DFT results

Q: What does optB88-vdW//r2SCAN+rVV10 give for the reaction WCl4* + H2 → WHCl3* + HCl on O-terminated TiN(111) (a complete O layer on the sites of the next N layer, H on a third of the O) carrying the product of O-H* + WCl₅ → O-WCl₄* + HCl (lateral cell area: 0.93 nm²) (remark: not checked against measurements; the precursor's own reaction is doubtful)?
A: The reaction energy (from the separated reactants to the adsorbed products) is 1.01 eV, the reaction energy (from the separated reactants to the separated products) is 1.36 eV and the desorption energy of the gaseous product is 0.35 eV.

Task: estimate the optB88-vdW//r2SCAN+rVV10 result for the reaction AlHMe2 → AlMe2* + H* (AlHMe2 = hydridodimethylaluminium) at a full inhibitor layer of aniline (bound by aniline → C6H6N* + ½ H2; 5.4 per nm²), less one molecule per cell, on bare Cu(111) slab (lateral cell area: 1.48 nm²) (remark: not checked against measurements).
Answer: reaction energy (from the separated reactants to the adsorbed products) -0.93 eV

Task: estimate the r2SCAN+rVV10 result for the reaction [C8H20NSi]* + Hf(NMe2)4 → NMe2* + [C8H20NSi]Hf(NMe2)3* (Hf(NMe2)4 = tetrakis(dimethylamido)hafnium) at a full inhibitor layer of butyl(dimethylamino)dimethylsilane (bound by SiMe2(nBu)(NMe2) → SiC8H20N* + ½ H2; 1.9 per nm²), less one molecule per cell, on bare Ru(0001) slab (lateral cell area: 1.57 nm²) (remark: not checked against measurements).
Answer: reaction energy (from the separated reactants to the adsorbed products) -0.55 eV

Task: estimate the optB88-vdW//r2SCAN+rVV10 result for the reaction MoO2Cl2 → MoOCl2(H)* + O* (in which the surface's Si-Ge bond parts, with what it took from the surface in brackets) at a full inhibitor layer of (dimethylamino)trimethylsilane (bound by SiMe3(NMe2) + H* → SiC3H9* + C2H7N; 3.3 per nm²), less one molecule per cell, on Si₀.₅Ge₀.₅(100) surface with each dimer's Si bearing OH and its Ge bearing H, on alternate sides of the dimer row (lateral cell area: 1.22 nm²) (remark: not checked against measurements; one random arrangement of the alloy; other bonds change too).
Answer: reaction energy (from the separated reactants to the adsorbed products) -1.06 eV